{"compound": "amorphous InGaZnO4 of low density (4.75 g/cm³)", "system": "In atom (bonded to 6 O; 3.85 Å from the defect) at interstitial H (charge -1; as H on metal; nearest metals In at 1.7 Å, Zn at 3.2 Å, Ga at 3.4 Å, Ga at 3.7 Å and Zn at 3.8 Å)", "method": "HSE06 on r2SCAN geometries", "remark": "such values missed their lab check, which had only other elements; a learned potential made the glass; usually not the lowest form at this charge", "nuclear quadrupole interaction constant C_Q(¹¹⁵In) [MHz]": 407}
{"compound": "disordered RuO2 layer on Ru(0001), with 3.8 OH per nm² (a model of ruthenium's native oxide)", "system": "reaction aniline → NHPh* + H* (by N-H scission), 1.57 nm² cell, gas at 10 Pa", "method": "transition-state theory on optB88-vdW//r2SCAN+rVV10", "remark": "r2SCAN+rVV10 missed its lab check on sticking probabilities; its electronic state is in doubt; one patch of a glass that a learned potential made; the product can fall back, so it assumes a further step that takes 1 s; with estimated vibrations", "log10 of the net rate per site in s⁻¹ at 150 °C, ignoring competing reactions": -9.6, "log10 of the net rate per site in s⁻¹ at 250 °C, ignoring competing reactions": -7.6, "log10 of the net rate per site in s⁻¹ at 350 °C, ignoring competing reactions": -7.0, "log10 of the net rate per site in s⁻¹ at 450 °C, ignoring competing reactions": -7.8}
{"compound": "InP", "system": "La_In", "method": "DD-RSH-CAM", "remark": "this charge state isn't settled", "nearest-neighbor La-P distance (charge state +1) [Å]": 2.77, "La displacement from the ideal lattice site, charge state +1 [Å]": 0.78, "nearest-neighbor La-P distance (charge state 0) [Å]": 2.75, "La displacement from the ideal lattice site, charge state 0 [Å]": 0.35}
{"compound": "a-InGaZnO (In:Ga:Zn = 2:1:2)", "system": "In atom (bonded to 6 O; 3.28 Å from the defect) at an O vacancy (charge +2; the missing O was bonded to 3 In and 1 Zn; nearest metals In at 2.1 Å, Zn at 2.1 Å, In at 2.3 Å, In at 2.7 Å and In at 3.3 Å)", "method": "r²SCAN", "remark": "not checked against measurements; a learned potential made the glass; without the cell's charged background, about 0.2 eV higher per unit of positive charge; with the core hole its sign may differ", "initial-state indium 1s core-electron binding energy minus its mean value in the film without defects [eV]": 0.18, "initial-state In 1s core-level shift (CLS) from the same atom's binding energy in the pristine structure [eV]": 0.15}
{"compound": "CH2CHC adsorbed on the Mo/N-terminated (001) surface of β-Mo2N", "method": "rev-vdW-DF2", "remark": "the program warned about an electronic state", "nearest-neighbour C_ads–Mo_surf distance [Å]": 2.12, "r_max(C–C), adsorbate-internal bonds [Å]": 1.44, "longest carbon-hydrogen bond length in the adsorbate [Å]": 1.12}
{"compound": "the reaction AlH(CH3)Cl* → AlHCl* + CH3* on Al-terminated Al3Ti(110)", "method": "rev-vdW-DF2", "remark": "this method missed its lab check; the saddle is mainly another motion than the bond's breaking", "transition-state energy relative to the adsorbed reactant [eV]": 0.56, "ETS relative to the gas-phase reactant [eV]": -1.22}
{"compound": "the reaction TaF5(g) + 13/4 Si3H8(g) → TaSi2(s) + 5/4 SiF4(g) + 13/2 SiH4(g)", "method": "r2SCAN+rVV10//rev-vdW-DF2", "remark": "this method missed its lab check, putting depositions too far uphill", "E_elec(products) − E_elec(reactants) [eV]": -3.71, "Gibbs free energy change at 200 °C for gaseous reactants and products each at 1 bar [eV]": -5.04, "Gibbs free energy change at 300 °C for gaseous reactants and products each at 1 bar [eV]": -5.28, "Gibbs free energy change at 400 °C for gaseous reactants and products each at 1 bar [eV]": -5.51}
{"compound": "surface reaction CH3CH(O)CH2N(CH2)CH2(a) → CH3CH(O)CH2NCH2(a) + CH2(a) over Ni-terminated Ni2Si(100) (δ phase, axes b < a < c)", "method": "harmonic transition-state theory on optB88-vdW//rev-vdW-DF2", "remark": "the same calculation in rev-vdW-DF2 missed its lab check on barriers", "log₁₀ of the forward rate constant kf (s⁻¹) at 200 °C": 0.0, "log₁₀ of the forward rate constant kf (s⁻¹) at 300 °C": 2.4, "log₁₀ of the forward rate constant kf (s⁻¹) at 400 °C": 4.0, "log10 of the backward rate constant in site⁻¹ s⁻¹ at 300 °C and unit coverages": 2.3}